{"compound": "bare (100)-oriented silicon surface with asymmetric dimers in a primitive (2×2) pattern", "system": "surface Si atom (bonded to 3 Si, and to Si of the adsorbate; 0.4 Å below the adsorbate-free surface's top heavy atom) beside reacted SiI4 (split into I2Si (on Si) and 2 × I (on Si)), adsorption density 0.85 nm⁻²", "method": "r2SCAN ΔSCF on r2SCAN+rVV10 geometries", "remark": "its lab check passed, but had no case like this; other products may be lower", "EB(Si 2p3/2) (adsorbate-free surface E_vac = 0, calibrated to one experimental line) [eV]": 104.09, "Si 2p3/2 CLS relative to the substrate component [eV]": -0.15, "initial-state part of BE(Si 2p3/2) − BE(substrate Si 2p3/2) [eV]": -0.15, "final-state component of the Si 2p3/2 CLS (referenced to the substrate line) [eV]": 0.00}